Calculated properties

Q: What does r2SCAN+rVV10 give for an orthorhombic Rb2CoSe2(010) slab in #72?
A: The E_surf is 0.2 J m⁻².

Task: estimate the r2SCAN+rVV10 result for a monoclinic LiGdHg10Se4S8(010) slab in #7.
Answer: E_surf 0.3 J m⁻²

Q: What does r²SCAN give for a hexagonal Ba3Ca4H12BrCl(0001) slab in #174?
A: The E_surf is 0.5 J m⁻².

Task: estimate the r²SCAN result for a hexagonal LaAl3C3(10-10) slab in #186.
Answer: E_surf 1.3 J m⁻²

Task: estimate the r²SCAN result for a monoclinic CoNiB2(210) slab in #11 (no spin).
Answer: E_surf 1.8 J m⁻²

Q: What does r²SCAN give for a monoclinic Cu27Se16(10-1) slab in #3?
A: The E_surf is 0.3 J m⁻².

Q: What does r²SCAN give for a tetragonal NiGe2O6(110) slab in #136 (no spin)?
A: The E_surf is 1.1 J m⁻².

Task: estimate the DFT-LDA result for an orthorhombic Zr2IrAu2In(100) slab in #38.
Answer: E_surf 1.1 J m⁻²

Q: What does r²SCAN give for the (2-1-11) surface of MgCd8TeS8 in P-31m (remark: perhaps lowered by a distortion)?
A: The E_surf is 0.5 J m⁻².

Task: estimate the r²SCAN result for the (001) facet of monoclinic Mg2As2O7 (magnesium pyroarsenate) in #14 (remark: perhaps lowered by a distortion).
Answer: E_surf 0.9 J m⁻²

Q: What does r²SCAN give for a tetragonal CuPO3(001) slab in #82?
A: The E_surf is 0.4 J m⁻².

Task: estimate the r²SCAN result for an orthorhombic Ta4Rh9Pt7(001) slab in #25.
Answer: E_surf 2.0 J m⁻²

Q: What does r²SCAN give for a cubic Ta3Co20B6(110) slab in #225?
A: The E_surf is 2.9 J m⁻².

Task: estimate the GGA-PBEsol result for a monoclinic Ta3AlSi5(010) slab in #5.
Answer: E_surf 2.5 J m⁻²

Q: What does r²SCAN give for a tetragonal Ag4Zn3(107) slab in #139?
A: The E_surf is 0.9 J m⁻².

Task: estimate the r²SCAN result for the (2-1-13) surface of Zr2Re3Os in R-3.
Answer: E_surf 3.0 J m⁻²

Task: estimate the r2SCAN+rVV10 result for the (11-23) surface of Pr2RuI2 in P-3m1 (remark: perhaps lowered by a distortion).
Answer: E_surf 0.3 J m⁻²

Task: estimate the r2SCAN+rVV10 result for a trigonal Ge3Si(10-10) slab in #156 (remark: may be polar).
Answer: E_surf 1.2 J m⁻²

Q: What does r²SCAN give for an orthorhombic CaMg2Zr3N6(120) slab in #70?
A: The E_surf is 1.4 J m⁻².

Task: estimate the r²SCAN result for the (100) surface of Mg11BeSnSi11As24 in P1.
Answer: E_surf 0.9 J m⁻²

Q: What does r²SCAN give for the (012) facet of orthorhombic LiFeO2 (lithium iron(III) oxide) in #36 (remark: perhaps lowered by a distortion)?
A: The E_surf is 1.1 J m⁻².

Q: What does r²SCAN give for a cubic TaPd12(211) slab in #204?
A: The E_surf is 1.7 J m⁻².

Q: What does r²SCAN give for a triclinic Li2Mo3Se4(100) slab in #1?
A: The E_surf is 0.4 J m⁻².

Q: What does r²SCAN give for an orthorhombic Ca4Cd3ZnHf8O24(100) slab in #26?
A: The E_surf is 1.2 J m⁻².

Q: What does r²SCAN give for a hexagonal Be4Si3BC3N(10-11) slab in #186 (remark: may be polar)?
A: The E_surf is 2.3 J m⁻².

Q: What does r²SCAN give for the (301) surface of Sc4V7C9 in Cm?
A: The E_surf is 1.6 J m⁻².

Task: estimate the DFT-LDA result for a rhombohedral Zr2W3Re(21-31) slab in #166.
Answer: E_surf 3.4 J m⁻²

Q: What does GGA-PBEsol give for the (102) surface of AcNiC2 in Amm2 (no spin)?
A: The E_surf is 1.1 J m⁻².

Q: What does r²SCAN give for an orthorhombic Hg2CdZnS4(041) slab in #17?
A: The E_surf is 0.4 J m⁻².

Task: estimate the r2SCAN+rVV10 result for a monoclinic KBa4GaAs2Te3(101) slab in #14 (remark: perhaps lowered by a distortion).
Answer: E_surf 0.5 J m⁻²

Q: What does r²SCAN give for the (20-3) surface of Y4Hf5N10 in C2/m?
A: The E_surf is 1.4 J m⁻².

Q: What does r2SCAN+rVV10 give for a monoclinic BiNiFeSbS2(021) slab in #4?
A: The E_surf is 0.8 J m⁻².